Simulation summary

According to DFT-r2SCAN, the (112) surface of CaIn2O4 (P4122) has a surface energy per unit area of 1.2 J/m2.
At the DFT-r2SCAN level, the (2-10) facet of Zr2Sc2CuRbF16 (P-1, #2) shows a surface energy per unit area of 0.4 J/m2.
According to DFT-r2SCAN, the (10-10) facet of Hf2ScHgN2 (P63/mmc, #194) has a surface energy per unit area of 1.7 J/m2.
According to DFT-r2SCAN, the (221) facet of FeMnTi2 (Fm-3m, #225) has a surface energy per unit area of 2.1 J/m2.
According to r2SCAN+rVV10, the (010) facet of actinium(III) iodide (Cmcm, #63) has a surface energy per unit area of 0.1 J/m2.
According to DFT-r2SCAN, the (10-17) facet of HfMgAs2 (R-3m, #166) has a surface energy per unit area of 0.7 J/m2.
At the DFT-r2SCAN level, the (11-1) surface of Zr3TeO8 (P1) shows a surface energy per unit area of 0.9 J/m2.
At the DFT-r2SCAN level, the (001) facet of MoTa8N15 (C2/m, #12) shows a surface energy per unit area of 1.7 J/m2.
At the DFT-PBEsol level, the (10-11) facet of TaTi2AlN4 (P63/mmc, #194) shows a surface energy per unit area of 2.1 J/m2.
At the DFT-r2SCAN level, the (001) surface of HfNiP (Pnma) (no spin) shows a surface energy per unit area of 1.9 J/m2.
According to r2SCAN+rVV10, the (01-16) facet of AlMg3CuTe5 (P3m1, #156) (remark: may be polar) has a surface energy per unit area of 0.5 J/m2.
According to r2SCAN+rVV10, the (11-20) facet of W2TeSe2S (P3m1, #156) has a surface energy per unit area of 1.6 J/m2.
At the DFT-r2SCAN level, the (101) facet of PtRhGe2 (Pmn21, #31) shows a surface energy per unit area of 1.4 J/m2.
According to r2SCAN+rVV10, the (100) surface of Li3In3SiTe4Se4 (P-4) has a surface energy per unit area of 0.6 J/m2.
According to DFT-r2SCAN, the (041) facet of ZnPd3NiBa5 (Cmc21, #36) (no spin) has a surface energy per unit area of 0.3 J/m2.
According to r2SCAN+U, the (001) facet of orthorhombic copper metagermanate (Pmma, #51) has a surface energy per unit area of 0.2 J/m2.
According to DFT-r2SCAN, the (110) facet of TiAlO3 (P-1, #2) has a surface energy per unit area of 1.6 J/m2.
At the r2SCAN+rVV10 level, the (110) surface of SnS2 (Ibam) shows a surface energy per unit area of 0.1 J/m2.
At the DFT-r2SCAN level, the (102) facet of Au11AgCu10Pd2 (P4mm, #99) shows a surface energy per unit area of 1.2 J/m2.
At the DFT-r2SCAN level, the (0001) surface of Ti4Hg4C3 (P-3m1) shows a surface energy per unit area of 0.4 J/m2.
According to DFT-r2SCAN, the (001) surface of RuIr2Ga4Sn (P-4n2) has a surface energy per unit area of 1.6 J/m2.
At the DFT-r2SCAN level, the (101) facet of LiGeIrO4 (P4122, #91) (remark: may be polar) shows a surface energy per unit area of 1.3 J/m2.
At the DFT-r2SCAN level, the (013) facet of CoHfAs (Pnma, #62) (no spin) shows a surface energy per unit area of 1.8 J/m2.
At the r2SCAN+rVV10 level, the (010) facet of orthorhombic silicon(IV) sulfide shows a surface energy per unit area of 0.1 J/m2.
At the DFT-r2SCAN level, the (110) facet of ThSc8Ca3O16 (Pmn21, #31) shows a surface energy per unit area of 1.2 J/m2.
According to DFT-r2SCAN, the (211) facet of Tb2CaS4 (I-42d, #122) has a surface energy per unit area of 0.8 J/m2.
At the DFT-r2SCAN level, the (112) surface of Ca3AsN (Pnma) shows a surface energy per unit area of 0.9 J/m2.
At the DFT-r2SCAN level, the (110) facet of Ga6CdMg16PbAg8S32 (P-42m, #111) (remark: may be polar) shows a surface energy per unit area of 0.6 J/m2.
According to DFT-r2SCAN, the (110) facet of Ga6HgMg16PbAg8S32 (P-42m, #111) (remark: may be polar) has a surface energy per unit area of 0.6 J/m2.
According to DFT-r2SCAN, the (110) facet of KBTeO5 (Pna21, #33) has a surface energy per unit area of 0.6 J/m2.
According to DFT-r2SCAN, the (01-12) surface of KTh2Te3 (P-3m1) has a surface energy per unit area of 0.4 J/m2.
According to r2SCAN+rVV10, the (110) surface of Nb3Al2C (P4132) has a surface energy per unit area of 2.6 J/m2.